{"formula": "CaZrN2", "sg": "R-3m", "case": "(10-14) surface plane, atoms: as cut", "xc": "HSE06, as a correction to r²SCAN", "IP (HSE06) [eV]": 4.19, "depth of the HSE06 conduction band minimum below the vacuum level [eV]": 2.78}
{"formula": "TbNbO4", "sg": "C2/c", "xc": "DFT-r2SCAN", "K0 [GPa]": 153}
{"formula": "Y4Al2O9", "sg": "P2_1/c", "case": "Ca replacing Y", "xc": "the study of a defect (r²SCAN, along one configuration coordinate)", "total Huang-Rhys (HR) factor of the defect centre": 24.3, "room-temperature linewidth of the acceptor emission band [eV]": 0.738}
{"formula": "MgTi5N6", "sg": "C2/m", "case": "isolated As impurity", "xc": "DFT-r2SCAN", "solution energy of As on the N site [eV]": 3.49, "heat of solution of arsenic on the nitrogen sublattice at the solubility limit [eV]": 4.83, "relaxation volume of As on the N site [Å3]": 15.3}
{"formula": "PtCu2Zn", "sg": "P4/mmm", "case": "(221) surface plane", "xc": "DFT-r2SCAN", "surface formation energy [J m⁻²]": 1.69}
{"formula": "Zr3In2N", "sg": "P4_132", "case": "elements: metals", "xc": "DFT-r2SCAN", "minimum site-exchange energy of two unlike atoms [eV]": 2.50}
{"formula": "Ba4ZnSi3", "sg": "Pmm2", "case": "(001) surface plane", "xc": "DFT-r2SCAN", "surface formation energy [J m⁻²]": 0.24}
{"formula": "Mg2V3O8", "sg": "P6_3mc", "xc": "DFT-HSE06", "atomic volume [Å³/atom]": 10.5}